First-principles data

MoIrSi (space group Pnma) / r2SCAN meta-GGA / electric field gradient Vzz at Ir: -1.29 ×10²¹ V/m² / asymmetry parameter η of the Ir EFG tensor: 0.58
tetragonal AlInP2(001) [zincblende (100)]/chalcopyrite MgGeP2(001), lattice match 2 / r2SCAN+rVV10 with HSE06 band edges (remark: not checked against measurements) / valence band offset ΔEv (positive if lower in MgGeP2): 0.03 eV / conduction band offset ΔEc (positive if lower in MgGeP2): 0.13 eV
BaLaCuS3 (space group Pnma) / r2SCAN + spin-orbit coupling (remark: The undoped crystal's own electrons and holes change the coefficient by 10 μV/K or more up to 10¹⁸ per cm³ at 900 K, and the second set's often at heavier doping and lower temperature too. Those values hang on the gap, and on giving electrons and holes the same relaxation time. r2SCAN usually makes a gap too narrow) / intrinsic Seebeck coefficient at 600 K with DOS scattering: -1016 μV/K
FeAu3O6 (space group C2/m) / r2SCAN + spin-orbit coupling / m_orb(Fe) for M ∥ [203]: 0.034 μ_B / m_orb(Fe) for M ∥ b: 0.031 μ_B
BaIrO3 (space group P63/mmc) / r2SCAN meta-GGA / electric field gradient Vzz at Ir: 25.8 ×10²¹ V/m² / asymmetry parameter η of the Ir EFG tensor: 0.00
Tb5Tl3 (space group I4/mcm) / r2SCAN meta-GGA / distance to the convex hull: 5 meV atom⁻¹
IrAs3 (space group Im-3), at 600 K / r2SCAN meta-GGA / lattice heat conductivity: 12 W/m-K / lattice thermal conductivity κL for 100 nm grains: 5.7 W/m-K / thermal diffusivity due to phonons: 5.6 mm²/s / tunnelling contribution as a percentage of thermal conductivity: 1
LaTe2 (space group Pma2), conduction electrons / r2SCAN + spin-orbit coupling (remark: The undoped crystal's own electrons and holes change the coefficient by 10 μV/K or more up to 10²⁰ per cm³ at 300 K, up to 10²⁰ at 600 K and up to 10²¹ at 900 K, and the second set's often at heavier doping and lower temperature too. Those values, of which some even have their sign reversed, hang on the overlap, and on giving electrons and holes the same relaxation time. r2SCAN can close a real gap. HSE06 gives these bands no gap) / Seebeck coefficient at 900 K and a carrier concentration of 1e+20 cm⁻³: 48 μV/K
Fe3Te3O9(TeO3) (space group P21/c) / r2SCAN meta-GGA / Néel transition temperature: 60 K / magnetic ordering temperature in the mean-field approximation: 244 K / magnon bandwidth: 29 meV / maximum magnon velocity v_max: 7.9 km s⁻¹ / spin-wave velocity along the slowest direction: 0.73 km s⁻¹
BiNbO4 (space group C2/c) / r2SCAN meta-GGA / conduction-band polaron mass: 3.5 mₑ
V3MoMn2 (space group P4/mmm) / r2SCAN meta-GGA (remark: may be wrong, to judge by measurements) / spin-wave velocity along the slowest direction: 140 km s⁻¹
KNiCoF6 (space group C2) / r2SCAN+U / Ni quadrupolar coupling magnitude: 3.12 MHz / max. NQR freq. (Ni): 1.59 MHz / electric field gradient Vzz at Co: 22.3 ×10²¹ V/m² / asymmetry parameter η of the Co EFG tensor: 0.38 / Co quadrupolar coupling magnitude: 226 MHz / max. NQR freq. (Co): 47.7 MHz
cubic C(100)/rhombohedral CaSnF6(11-20) / r2SCAN+rVV10 with HSE06 band edges / valence band offset ΔEv (positive if lower in CaSnF6): 3.86 eV / conduction band offset ΔEc (positive if lower in CaSnF6): 1.19 eV
C28H14I2N4S12 (space group P-1) / r2SCAN+rVV10 / charge-current spin polarization Pj: 29 %
LaIrIn (space group Pnma), 193Ir Mössbauer spectrum / r2SCAN meta-GGA / iridium quadrupole splitting Δ: 4.35 mm/s / electric field gradient Vzz at Ir: 26.8 ×10²¹ V/m² / asymmetry parameter η of the Ir EFG tensor: 0.56
Rh4AuAl5 (space group P4/mmm) / r2SCAN meta-GGA / electric field gradient Vzz at Au: 7.21 ×10²¹ V/m² / asymmetry parameter η of the Au EFG tensor: 0.00 / Au quadrupolar coupling magnitude: 95.3 MHz / max. NQR freq. (Au): 47.7 MHz